Simulation summary

Q: What does MACE-MPA-0 (machine-learned potential) give for a neutral Ca-on-Ir antisite in BaCaIr2N2 in P-4m2 (24-atom cell, from the pure elements)?
A: The ΔEf is 0.26 eV.

Task: estimate the HSE06 result for a neutral vacancy on the Sr sublattice in Sr₂Au in Pnnm (24-atom cell, Au-rich growth conditions) (remark: doubtful: it includes the strain energy of another functional's geometry).
Answer: ΔEf 0.96 eV